Simulation summary

- orthorhombic Ir3Co [Imm2], (100) surface plane, film thickness 5.4 Å: vdW-DF-C09 density of states within about 0.2 eV of the Fermi level 1.699 states/eV per atom, spin polarisation near the Fermi level -12.18 %, largest spin moment on one atom 1.691 μB
- trigonal CoIn8 [P31m], substitutional lead on the indium site (Pb(In)) (next to 9 In), 1-in-24 replacement: vdW-DF2 density of states within about 0.4 eV of the Fermi level 0.529 states/eV per atom
- orthorhombic Sr2AgGeSi2 [Fmmm], substitutional aluminum on the silicon site (Al(Si)), 1-in-8 replacement: rSCAN density of states within about 0.4 eV of the Fermi level 0.249 states/eV per atom
- trigonal Zr3Ir2RhAl3 [P31m], neutral aluminum antisite on the zirconium site (Al(Zr)), simulation box of 27 atoms: DFT (r2SCAN) mean outward shift of the defect site's first shell of neighbours -0.079 Å, largest shift of a host atom 0.318 Å
- TiVC2, (11-20) slab, about 7 Å thick, orientation given in the ordered crystal's axes, with chromium in place of the outermost vanadium: DFT (r2SCAN) density of states within about 0.2 eV of the Fermi level 0.343 states/eV per atom, spin polarisation near the Fermi level 55.84 %, largest spin moment on one atom 2.242 μB
- tetragonal Y2O2BrI [P4mm], atomically thin sheet, 2-layer stack: HSE06+D3 calculated smallest direct gap 4.873 eV, hole mass (harmonic mean over directions) 0.464 m_e
- orthorhombic Ca3InN3 [Cmcm]: HISS calculated band gap 1.44 eV
- tetragonal Ba2CoAgN [P4/mmm], substitutional iron on the cobalt site (Fe(Co)), 1-in-6 replacement: DFT (r2SCAN) (remark: doubtful) lattice constant a 5.822 Å, lattice constant c 3.593 Å, mean distance from the doped site to its 2 nearest neighbours 1.830 Å, change in volume per atom 2.754 %
- TiCo4Ge6 [I-42m], (001) surface, 12.7 Å film: hybrid DFT (HSE06) (remark: doubtful: it includes the strain energy of another functional's geometry) surface energy 1.61 J/m2
- Ti4Nb4Rh [I4/mmm], Ta substituting for Nb, 1 in 12: DFT (r2SCAN) substitution energy 0.10 eV
- trigonal TlSnGaF6 [P3], substitutional lead on the tin site (Pb(Sn)), 1-in-6 replacement: N12 (remark: doubtful: it includes the strain energy of another functional's geometry) substitution energy -0.23 eV
- orthorhombic Cd3Hg2SeTe4 [Imm2], (100) surface plane, film thickness 9.1 Å: DFT (r2SCAN) electron affinity 4.11 eV
- orthorhombic La2Ir5Ni5 [Pmmm], substitutional platinum on the iridium site (Pt(Ir)) (next to 4 Ir and 4 Ni), 1-in-10 replacement: hybrid DFT (HSE06) density of states within about 0.4 eV of the Fermi level 0.550 states/eV per atom
- orthorhombic ordered Mg2.5Zn0.5Ag [Pbam], neutral silver vacancy defect (Vac(Ag)), simulation box of 32 atoms: DFT-PBEsol density of states within about 0.4 eV of the Fermi level 0.301 states/eV per atom
- monoclinic ordered Ba0.75Ca0.25 [C2/m], neutral calcium antisite on the barium site (Ca(Ba)) (site 1 of 3), 32-site supercell, μ_Ba at the Ba-rich limit: DFT (LDA) (remark: doubtful: it includes the strain energy of another functional's geometry) defect formation energy -0.47 eV
- β-cobalt metal, (111) surface plane, film thickness 18.0 Å: DFT-PBEsol (remark: doubtful: the result may have an error that comes from the set-up or the analysis) magnetocrystalline anisotropy (positive for an easy axis) -0.044 meV/atom, magnetocrystalline anisotropy per area of the film (positive for an easy axis) -1.228 mJ/m²